Ga2HfMg [P4/mmm] by DFT-PBEsol => resistivity at 300 K 10.4 μΩ cm
BiMgO3 [R-3], ε_biax = +2% in the (10-10) plane, all other strains zero by HISS => lowest optical phonon at the zone centre (negative if imaginary) 95.65 cm⁻¹
GaLuCO [R-3m] by DD-RSH-CAM => calculated band gap 1.79 eV
ordered ZrS0.5SeTe0.5 [P3m1] by r2SCAN+D3(BJ) => density 5.302 g/cm³, mean distance to the nearest neighbour 2.681 Å, lattice constant a 3.800 Å, lattice constant c 12.53 Å, mean distance from the Zr site to its 6 nearest neighbours 2.712 Å